According to r2SCAN, Zr6GaSn2 (P-62m) has a Sn 5s orbital occupancy per atom of 1.3, a barycentre of the filled part of the Sn 5s band referenced to the Fermi energy of -7.65 eV, a Sn 5p orbital occupancy per atom of 3.1 and a barycentre of the filled part of the Sn 5p band referenced to the Fermi energy of -2.39 eV. According to r2SCAN, ScPd2Ga2Sn (P-3m1) has a Ga 4p orbital occupancy per atom of 2.1, a barycentre of the filled part of the Ga 4p band referenced to the Fermi energy of -3.56 eV, a Sn 5s orbital occupancy per atom of 1.3, a barycentre of the filled part of the Sn 5s band referenced to the Fermi energy of -7.53 eV, a Sn 5p orbital occupancy per atom of 2.5 and a barycentre of the filled part of the Sn 5p band referenced to the Fermi energy of -3.63 eV. At the r2SCAN+U level, MnSnO4 (I4_1md) shows an O 2p orbital occupancy per atom of 5.0 and an occupied O 2p band center relative to the valence band maximum of -2.87 eV. At the r2SCAN+rVV10 level, AuGeSb2 (I-42d) shows an Au 5d orbital occupancy per atom of 9.6, a barycentre of the filled part of the Au 5d band referenced to the Fermi energy of -4.77 eV, a Ge 4s orbital occupancy per atom of 1.5, a barycentre of the filled part of the Ge 4s band referenced to the Fermi energy of -9.04 eV, a Ge 4p orbital occupancy per atom of 2.6 and a barycentre of the filled part of the Ge 4p band referenced to the Fermi energy of -3.84 eV. According to r2SCAN, Sr2CoRu3Si4 (P-4m2) has a Co 3d orbital occupancy per atom of 8.1, a barycentre of the filled part of the Co 3d band referenced to the Fermi energy of -1.65 eV, a Ru 4d orbital occupancy per atom of 7.7, a barycentre of the filled part of the Ru 4d band referenced to the Fermi energy of -2.51 eV, a Si 3p orbital occupancy per atom of 2.9 and a barycentre of the filled part of the Si 3p band referenced to the Fermi energy of -3.20 eV. According to r2SCAN, Pd8GaSe2 (P-1) has a Pd 4d orbital occupancy per atom of 9.3, a barycentre of the filled part of the Pd 4d band referenced to the Fermi energy of -2.75 eV, a Ga 4s orbital occupancy per atom of 1.2, a barycentre of the filled part of the Ga 4s band referenced to the Fermi energy of -7.24 eV, a Ga 4p orbital occupancy per atom of 2.1 and a barycentre of the filled part of the Ga 4p band referenced to the Fermi energy of -3.65 eV. According to r2SCAN, Ni14IrGe (Amm2) has a Ni 3d orbital occupancy per atom of 8.8, a barycentre of the filled part of the Ni 3d band referenced to the Fermi energy of -2.27 eV, an Ir 5d orbital occupancy per atom of 8.1, a barycentre of the filled part of the Ir 5d band referenced to the Fermi energy of -3.74 eV, a Ge 4s orbital occupancy per atom of 1.5 and a barycentre of the filled part of the Ge 4s band referenced to the Fermi energy of -10.28 eV. According to r2SCAN, LaPdPt3B (P6/mmm) has a Pt 5d orbital occupancy per atom of 8.9, a barycentre of the filled part of the Pt 5d band referenced to the Fermi energy of -3.96 eV, a B 2p orbital occupancy per atom of 2.5 and a barycentre of the filled part of the B 2p band referenced to the Fermi energy of -5.38 eV. At the r2SCAN level, LaPtGa2Si (I4mm) shows a Ga 4s orbital occupancy per atom of 1.1, a barycentre of the filled part of the Ga 4s band referenced to the Fermi energy of -6.56 eV, a Ga 4p orbital occupancy per atom of 2.0, a barycentre of the filled part of the Ga 4p band referenced to the Fermi energy of -3.56 eV, a Si 3p orbital occupancy per atom of 2.7 and a barycentre of the filled part of the Si 3p band referenced to the Fermi energy of -3.32 eV. At the r2SCAN level, PdAg4Au5 (P4/mmm) shows a Pd 4d orbital occupancy per atom of 9.5, a barycentre of the filled part of the Pd 4d band referenced to the Fermi energy of -2.13 eV, an Ag 4d orbital occupancy per atom of 9.9, a barycentre of the filled part of the Ag 4d band referenced to the Fermi energy of -4.62 eV, an Au 5d orbital occupancy per atom of 9.8 and a barycentre of the filled part of the Au 5d band referenced to the Fermi energy of -4.28 eV. At the r2SCAN level, Ba3Sr3In2Ga (P-62m) shows a Ba 5p orbital occupancy per atom of 6.0, a barycentre of the filled part of the Ba 5p band referenced to the Fermi energy of -14.18 eV, an In 5s orbital occupancy per atom of 1.7, a barycentre of the filled part of the In 5s band referenced to the Fermi energy of -4.97 eV, an In 5p orbital occupancy per atom of 3.3 and a barycentre of the filled part of the In 5p band referenced to the Fermi energy of -0.89 eV. At the r2SCAN+rVV10 level, Cs3CaSn2Br9 (P-3m1) shows a Cs 5p orbital occupancy per atom of 6.0, an occupied Cs 5p band center relative to the valence band maximum of -8.42 eV, a Sn 5s orbital occupancy per atom of 1.9, an occupied Sn 5s band center relative to the valence band maximum of -5.39 eV, a Sn 5p orbital occupancy per atom of 1.5 and a Br 4p orbital occupancy per atom of 5.6. At the r2SCAN+U level, NaCuF3 (sodium trifluorocuprate) (P2_1/c) shows a Cu 3d orbital occupancy per atom of 9.1, an occupied Cu 3d band center relative to the valence band maximum of -3.18 eV, a F 2p orbital occupancy per atom of 5.8 and an occupied F 2p band center relative to the valence band maximum of -3.24 eV. At the r2SCAN level, La3Cu2Zn2Si4 (Immm) shows a Zn 3d orbital occupancy per atom of 9.9, a barycentre of the filled part of the Zn 3d band referenced to the Fermi energy of -7.60 eV, a Si 3p orbital occupancy per atom of 3.3 and a barycentre of the filled part of the Si 3p band referenced to the Fermi energy of -2.79 eV. According to r2SCAN+rVV10, Tl2PbHgCl6 (R3) has a Tl 6s orbital occupancy per atom of 2.0, an occupied Tl 6s band center relative to the valence band maximum of -3.35 eV, a Tl 6p orbital occupancy per atom of 0.7, a Pb 6s orbital occupancy per atom of 1.9, an occupied Pb 6s band center relative to the valence band maximum of -6.17 eV and a Pb 6p orbital occupancy per atom of 1.3. At the r2SCAN level, TiMnFeSi (F-43m) shows a Ti 3d orbital occupancy per atom of 3.0, a barycentre of the filled part of the Ti 3d band referenced to the Fermi energy of -2.30 eV, a Mn 3d orbital occupancy per atom of 6.1, a barycentre of the filled part of the Mn 3d band referenced to the Fermi energy of -1.60 eV, a Fe 3d orbital occupancy per atom of 7.0 and a barycentre of the filled part of the Fe 3d band referenced to the Fermi energy of -1.90 eV.